* TiTaN2 (P4/mmm): r²SCAN pressure coefficient of the highest-frequency mode 3.5 cm-1/GPa, mode Grüneisen parameter γ of the highest optical phonon 2.11, lowest Grüneisen parameter among modes from 50 cm-1 upward 1.0, B 326 GPa